Ta9VO25 (I-4) by HSE06 => average volume per atom 13.5 Å3/atom